First-principles data

According to DD-r²SCAN, the tin–hydrogen complex (Sn_Ga–H_i) in wurtzite gallium nitride (net magnetization 0 μB (q = +2), 1 μB (q = +1), metastable geometry for q = +2) (remark: one charge is never the lowest (negative U); the pair isn't bound at some charges; one vibration describes it poorly; such barriers missed their lab check, and real ones can be far lower) has a classical hole capture barrier at charge +1 from the configuration coordinate diagram of 1.00 eV.
According to GGA-PBEsol, the band of the Si-H stretch of SiH bonded to three Ru (one mode per cell) at the reacting site before the step Cl* + SiH3* → SiH3Cl (earlier: SiH3Cl dissociates at its bond to Cl) on Ru(0001) (clean) (cell area 1.0 nm²) has an avg. bond length (stretching bonds) of 1.498 Å.
According to rev-vdW-DF2 with HSE06 band edges, Cd on Zr's site in HfZrO4 in P21 (an ordered alloy, with the pure elements as reservoirs) (remark: not checked against measurements) has an E_form (EF at midgap) of 7.30 eV and a lowest-formation-energy charge state at midgap of -2 e.
At the r2SCAN meta-GGA level, an O atom (bonded to 3 Ga; 3.31 Å from the defect) at an O vacancy (charge +2; the missing O was bonded to 3 Ga; nearest metals Ga at 1.8 Å, Ga at 2.0 Å, Ga at 2.4 Å, Ga at 3.2 Å and Ga at 3.2 Å) in Ga-Zn-O in the amorphous phase (Ga:Zn at. ratio 5:1) (remark: not checked against measurements; a learned potential made the glass; without the cell's charged background, about 0.2 eV higher per unit of positive charge; with the core hole its sign may differ) shows an initial-state oxygen 1s core-electron binding energy minus its mean value in the film without defects of -0.12 eV and an initial-state O 1s core-level binding energy shift relative to the same atom in the defect-free structure of -0.09 eV.